Within r²SCAN, an In atom (bonded to 5 O; 3.23 Å from the defect) at an O vacancy holding two H (charge +2; as one H on metal and a hydroxyl; the missing O was bonded to 3 In; nearest metals In at 2.1 Å, In at 2.1 Å, In at 2.3 Å, In at 3.4 Å and In at 3.6 Å) in amorphous indium zinc oxide with an atomic In:Zn ratio of 5:1 (remark: such values missed their lab check, which had only other elements; a learned potential made the glass; includes a lasting rearrangement of the glass) is found to have a ¹¹⁵In NMR quadrupolar coupling parameter C_Q of 155 MHz and an EFG asymmetry parameter η of 0.35.

An In atom (bonded to 6 O; to 5 O without the defect; 2.56 Å from the defect) at interstitial H (charge -1; as a hydroxyl; nearest metals Ga at 2.5 Å, In at 2.6 Å, Zn at 2.8 Å, Zn at 2.9 Å and In at 3.1 Å) in amorphous InGaZnO4 was studied in LAK on r2SCAN geometries (remark: such values missed their lab check, which had only other elements; a learned potential made the glass; it may ionize in a larger cell; metals trap two of the electrons, and in HSE06 such forms are almost never as stable as charge +1; the sign means little, as η is near 1), where its ¹¹⁵In NMR quadrupolar coupling parameter C_Q equals -69 MHz.

An In atom (bonded to 5 O; to 6 O without the defect; 3.50 Å from the defect) at an O vacancy (charge 0; the missing O was bonded to 2 In and 2 Zn; nearest metals Zn at 1.7 Å, In at 1.8 Å, In at 2.5 Å, Zn at 2.6 Å and Zn at 3.5 Å) in amorphous In-Ga-Zn-O (In:Ga:Zn = 1:1:2) was studied in LAK on r2SCAN geometries (remark: such values missed their lab check, which had only other elements; a learned potential made the glass), where its ¹¹⁵In NMR quadrupolar coupling parameter C_Q equals 193 MHz.

An In atom (bonded to 6 O; 2.89 Å from the defect) at interstitial H (charge -1; as H on metal; nearest metals In at 1.8 Å, In at 1.9 Å, In at 2.8 Å, In at 2.9 Å and In at 3.5 Å) in amorphous In2O3 was studied in r²SCAN (remark: such values missed their lab check, which had only other elements; a learned potential made the glass; usually not the lowest form at this charge), where its ¹¹⁵In NMR quadrupolar coupling parameter C_Q equals 174 MHz and its EFG asymmetry parameter η equals 0.62.

Within r²SCAN, an In atom (bonded to 5 O; 2.07 Å from the defect) at an O vacancy (charge +2; the missing O was bonded to 3 In and 1 Zn; nearest metals In at 2.1 Å, In at 2.2 Å, Zn at 2.3 Å, In at 2.7 Å and Zn at 3.2 Å) in amorphous indium zinc oxide with an atomic In:Zn ratio of 2:1 (remark: such values missed their lab check, which had only other elements; a learned potential made the glass; includes a lasting rearrangement of the glass; the sign means little, as η is near 1) is found to have a ¹¹⁵In NMR quadrupolar coupling parameter C_Q of -325 MHz and an EFG asymmetry parameter η of 0.96.

An In atom (with a share of the trapped electrons; neighbours O at 2.30, 2.31, 2.53 and 2.61 Å; nearest metal In at 2.99 Å; 3.05 Å from the defect) at interstitial H (charge -1; as a hydroxyl; nearest metals Ga at 2.4 Å, In at 2.4 Å, Zn at 2.5 Å, Zn at 2.7 Å and In at 3.1 Å) in amorphous In-Ga-Zn-O (In:Ga:Zn = 2:2:1) was studied in r²SCAN (remark: such values missed their lab check, which had only other elements; a learned potential made the glass; metals trap two of the electrons, and in HSE06 such forms are almost never as stable as charge +1; includes a lasting rearrangement of the glass), where its ¹¹⁵In NMR quadrupolar coupling parameter C_Q equals 172 MHz and its EFG asymmetry parameter η equals 0.55.

An In atom (bonded to 5 O; 3.95 Å from the defect) at an O vacancy (charge +2; the missing O was bonded to 2 In, 1 Ga and 1 Zn; nearest metals In at 2.0 Å, Zn at 2.3 Å, Ga at 2.3 Å, In at 2.7 Å and In at 3.4 Å) in amorphous In-Ga-Zn-O (In:Ga:Zn = 4:2:3) was studied in r²SCAN (remark: such values missed their lab check, which had only other elements; a learned potential made the glass; the structure isn't a minimum in HSE06), where its ¹¹⁵In NMR quadrupolar coupling parameter C_Q equals 196 MHz and its EFG asymmetry parameter η equals 0.21.

An In atom (with a share of the trapped electrons; neighbours O at 2.23, 2.34, 2.36 and 2.60 Å; nearest metal In at 3.09 Å; 1.5 Å from the defect) at an O vacancy holding one H (charge -1; as H on metal; the missing O was bonded to 3 In; nearest metals In at 1.5 Å, In at 2.2 Å, Ga at 2.5 Å, In at 2.7 Å and In at 3.5 Å) in amorphous In-Ga-Zn-O (In:Ga:Zn = 3:1:2) was studied in HSE06 on r2SCAN geometries (remark: such values missed their lab check, which had only other elements; a learned potential made the glass; it may ionize in a larger cell; metals trap two of the electrons, and in HSE06 such forms are almost never as stable as charge +1; includes a lasting rearrangement of the glass), where its ¹¹⁵In NMR quadrupolar coupling parameter C_Q equals -313 MHz and its EFG asymmetry parameter η equals 0.59.

Within HSE06 on r2SCAN geometries, an In atom (bonded to 5 O; 3.90 Å from the defect) at interstitial H (charge -1; as a hydroxyl; nearest metals Zn at 2.4 Å, Zn at 2.5 Å, Ga at 2.5 Å, Zn at 2.8 Å and In at 3.1 Å) in amorphous In-Ga-Zn-O (In:Ga:Zn = 1:3:2) (remark: such values missed their lab check, which had only other elements; a learned potential made the glass; metals trap two of the electrons, and in HSE06 such forms are almost never as stable as charge +1; includes a lasting rearrangement of the glass) is found to have a ¹¹⁵In NMR quadrupolar coupling parameter C_Q of -258 MHz.

Within HSE06 on r2SCAN geometries, an In atom (bonded to 5 O; 2.32 Å from the defect) at an O vacancy (charge +2; the missing O was bonded to 3 In; nearest metals In at 1.9 Å, In at 2.3 Å, In at 2.4 Å, In at 3.1 Å and Ga at 3.2 Å) in amorphous In-Ga oxide (In:Ga = 1:1) (remark: such values missed their lab check, which had only other elements; a learned potential made the glass) is found to have a ¹¹⁵In NMR quadrupolar coupling parameter C_Q of 185 MHz.

An In atom (bonded to 5 O and 1 H; to 6 O without the defect; 2.09 Å from the defect) at interstitial H (charge -1; as H on metal; nearest metals Zn at 1.6 Å, In at 2.1 Å, Ga at 2.7 Å, Zn at 2.8 Å and In at 3.2 Å) in amorphous In-Ga-Zn-O (In:Ga:Zn = 2:1:1) was studied in HSE06 on r2SCAN geometries (remark: such values missed their lab check, which had only other elements; a learned potential made the glass; usually not the lowest form at this charge; the sign means little, as η is near 1), where its ¹¹⁵In NMR quadrupolar coupling parameter C_Q equals -221 MHz.

Within LAK on r2SCAN geometries, an In atom (bonded to 5 O and 1 H; to 6 O without the defect; 2.04 Å from the defect) at an O vacancy holding two H (charge +2; as one H on metal and a hydroxyl; the missing O was bonded to 3 In; nearest metals In at 1.8 Å, In at 2.3 Å, In at 2.3 Å, In at 3.2 Å and In at 3.6 Å) in amorphous In-Ga-Zn oxide (In:Ga:Zn = 10:1:1) (remark: such values missed their lab check, which had only other elements; a learned potential made the glass) is found to have a ¹¹⁵In NMR quadrupolar coupling parameter C_Q of -160 MHz.

Within r²SCAN, an In atom (bonded to 6 O; 2.60 Å from the defect) at interstitial H (charge +1; as a hydroxyl; nearest metals In at 2.6 Å, Zn at 2.6 Å, In at 2.7 Å, In at 2.8 Å and Ga at 3.2 Å) in amorphous In-Ga-Zn oxide (In:Ga:Zn = 4:1:1) (remark: such values missed their lab check, which had only other elements; a learned potential made the glass) is found to have a ¹¹⁵In NMR quadrupolar coupling parameter C_Q of -135 MHz and an EFG asymmetry parameter η of 0.31.

An In atom (bonded to 6 O; 3.85 Å from the defect) at an O vacancy holding one H (charge +1; as H on metal; the missing O was bonded to 2 In and 2 Ga; nearest metals Ga at 2.0 Å, In at 2.1 Å, Ga at 2.3 Å, In at 2.7 Å and Ga at 3.3 Å) in amorphous In-Ga oxide (In:Ga = 3:1) was studied in r²SCAN (remark: such values missed their lab check, which had only other elements; a learned potential made the glass), where its ¹¹⁵In NMR quadrupolar coupling parameter C_Q equals -126 MHz and its EFG asymmetry parameter η equals 0.41.

Within r²SCAN, an In atom (bonded to 6 O; 3.76 Å from the defect) at interstitial H (charge -1; as H on metal; nearest metals Ga at 1.5 Å, Ga at 2.2 Å, Ga at 2.8 Å, Ga at 3.1 Å and Ga at 3.7 Å) in amorphous indium gallium oxide with an atomic In:Ga ratio of 1:2 (remark: such values missed their lab check, which had only other elements; a learned potential made the glass; usually not the lowest form at this charge; includes a lasting rearrangement of the glass) is found to have a ¹¹⁵In NMR quadrupolar coupling parameter C_Q of 144 MHz and an EFG asymmetry parameter η of 0.11.

Within r²SCAN, an In atom (bonded to 6 O; to 5 O without the defect; 2.98 Å from the defect) at interstitial H (charge +1; as a hydroxyl; nearest metals In at 2.5 Å, In at 2.5 Å, In at 3.0 Å, In at 3.0 Å and In at 3.0 Å) in amorphous In-Ga-Zn oxide (In:Ga:Zn = 5:1:3) (remark: such values missed their lab check, which had only other elements; a learned potential made the glass; the sign means little, as η is near 1) is found to have a ¹¹⁵In NMR quadrupolar coupling parameter C_Q of 149 MHz and an EFG asymmetry parameter η of 0.93.